Simulation summary

DFT-r2SCAN run on CuGeSr (P63/mmc) finished: shear elastic modulus = 28 GPa, elastic modulus = 72 GPa